DFT results

HfLa<sub>2</sub>MgO<sub>6</sub> in No. 148 by r2SCAN => lattice parameter along the a axis 5.718 angstrom, lattice parameter c 13.75 angstrom, theoretical density 7.377 g/cm^3, average distance from each atom to its closest neighbor 2.125 angstrom
TiMoGeC3 in P3m1, +1.6% biaxial strain in the (0001) plane by PET-MAD-S 1.6 (machine-learned potential) => volume 12.8 Å³ per atom
Ag<sub>2</sub>Li<sub>2</sub>KNBr<sub>2</sub> in No. 166 by M06-SX => hole effective mass (harmonic mean over directions) 1.351 m_0
ZnCuYCa in No. 216 by PBEsol+SOC => volume 21.4 Å³ per atom
BeSiSb<sub>2</sub> in No. 122 by MS-B86bl => hole effective mass (harmonic mean over directions) 0.182 m_0
Pd3HfSe5 in R3 by SOGGA => electronic density of states near the Fermi level (within about 0.2 eV) 0.251 states/eV per atom
Ni<sub>5</sub>Ta in No. 189, -3% uniaxial strain along [0001] by r2SCAN (remark: doubtful: the average over energy may be far from the value at the Fermi level itself, and can even change the other way) => electronic density of states near the Fermi level (within about 0.2 eV) 0.715 states/eV per atom
AlZn<sub>2</sub>AgS<sub>4</sub> in No. 121 by LDA => CBM effective mass 0.18 m_0
CuIrZr in No. 63, at 15 GPa by r2SCAN => lattice parameter along the a axis 4.104 angstrom, cell parameter along the b axis 8.945 angstrom, lattice parameter c 4.989 angstrom, theoretical density 12.58 g/cm^3, average distance from each atom to its closest neighbor 2.573 angstrom, min. Zr–1NN distance 2.667 angstrom
AgCuNb in No. 194 by r2SCAN => theoretical density 9.556 g/cm^3, average distance from each atom to its closest neighbor 2.605 angstrom, lattice parameter along the a axis 4.488 angstrom, lattice parameter c 5.267 angstrom, mean separation ⟨d⟩ between copper and its 11 closest neighbors 2.771 angstrom, mean separation ⟨d⟩ between silver and its 11 closest neighbors 2.771 angstrom
Cu<sub>2</sub>ScLuO<sub>2</sub>S<sub>2</sub> in No. 99 by HSE06 (remark: without LO-TO splitting) => maximum zone-center phonon frequency (no LO-TO splitting) 580 cm^-1
ordered Cd<sub>0.4</sub>Hg<sub>0.2</sub>Mg<sub>0.4</sub>S in No. 160 by r2SCAN => theoretical density 4.310 g/cm^3, average distance from each atom to its closest neighbor 2.491 angstrom, lattice parameter along the a axis 4.105 angstrom, lattice parameter c 50.23 angstrom, average Mg-site bond length (4 nearest neighbors) 2.474 angstrom